## Ba2USe2S2 [I4/mmm, #139]
r2SCAN+rVV10 results
mean Bader basin volume (Ba): 29.6 Å³
mean Bader basin volume (U): 18.7 Å³
mean Bader basin volume (Se): 44.5 Å³
mean Bader basin volume (S): 28.4 Å³

## BiCoS [P213]
DFT (r2SCAN) results
mean Bader basin volume (Bi): 22.1 Å³
mean Bader basin volume (Co): 11.8 Å³
mean Bader basin volume (S): 19.0 Å³

## KZn4As3 [R-3m, #166]
DFT (r2SCAN) results
mean Bader basin volume (K): 21.3 Å³
mean Bader basin volume (Zn): 15.9 Å³
mean Bader basin volume (As): 29.9 Å³

## Au4GaSnSb2 [I4/mmm]
DFT (r2SCAN) results
mean Bader basin volume (Au): 24.5 Å³
mean Bader basin volume (Ga): 15.9 Å³
mean Bader basin volume (Sn): 20.8 Å³
mean Bader basin volume (Sb): 21.8 Å³